First-principles data

HSE06 ΔSCF on r²SCAN geometries predicts that a defect pair of lithium in an interstitial position and an aluminum dopant on a gallium site in wurtzite GaN in P6<sub>3</sub>mc (charge +1, atom: Li with 3 N at 1.95 to 1.97 Å and 6 Ga at 2.31 to 2.41 Å, part of the defect) (remark: such values missed their lab check, which had only other elements) has a Li 1s XPS chemical shift vs. Li on the Ga site (q = -2) of 4.02 eV.